Calculated properties

barium-doped Hf0.5Zr0.5O2 in the polar Pca2_1 phase, Ba on 6.25% of cation sites with compensating V_O on 3.12% of O sites, lattice-matched to the polar phase's (001) plane under -2% biaxial strain, own minimum-energy orientation, cation disorder from a single Hf15Zr15Ba2O62 SQS; r²SCAN+rVV10 (remark: not checked against measurements); calculated band gap (counting any defect levels): 4.30 eV
antiparallel two-layer stack with ZrSe2 below, CdCl2 above and atomic planes ordered AbC AcB from the bottom up, site letters run upward, cations lowercase and anions uppercase, layers constrained to equal in-plane lattice constants; HSE06 on r²SCAN+rVV10 geometries (remark: not checked against measurements); calculated band gap: 1.22 eV
antipolar orthorhombic (Pbca) ZrO2 with Gd on 12.5% of the cation sites and compensating vacancies on 3.12% of the O sites, clamped to the polar phase's (001) plane at +2% biaxial strain, in its own lowest orientation, one quasi-random Zr28Gd4O62 cell; r²SCAN+rVV10 (remark: not checked against measurements; 4f levels left out); calculated band gap (counting any defect levels): 4.11 eV
Ca and Sn co-doped wurtzite GaN (25% and 25% of cation sites, respectively), fully relaxed Ga24Ca12Sn12N48 supercell, one special quasi-random structure; HSE06 on r²SCAN+rVV10 geometries (remark: this method missed its lab check); calculated band gap (counting any defect levels): 1.10 eV
zinc blende Al0.75Sc0.25N with Zn on 4.17% of the cation sites and Si on 4.17% of the cation sites, stress-free, one quasi-random Al32Sc12Si2Zn2N48 cell; LDA (remark: the same calculation in HSE06 missed its lab check); calculated band gap (counting any defect levels): 2.20 eV
calcium-doped monoclinic Hf0.5Zr0.5O2, S.G. P21/c, 3.12% cation-site doping, O-site vacancies 1.56% compensating and 1.56% uncompensated, fully relaxed Zr16Hf15CaO62 supercell, one special quasi-random structure; HSE06 (remark: not checked against measurements); calculated band gap (counting any defect levels): 2.54 eV
monolayer ZrS2 on a polar monolayer of α-In2Se3-type Al2Se3, 1×1 on 1×1 cells, the polar layer strained to fit, the polar layer's dipole away from ZrS2, which lies on its sixfold side; HSE06 on r²SCAN+rVV10 geometries (remark: not checked against measurements); calculated band gap: 1.86 eV
tetragonal (P42/nmc) HfO2 co-doped with 3.12 at.% Sc and 3.12 at.% V (cation basis), fully relaxed Hf30ScVO64 supercell, one special quasi-random structure; r²SCAN (remark: not checked against measurements; the tetragonal cell has distorted in this method); calculated band gap (counting any defect levels): 2.58 eV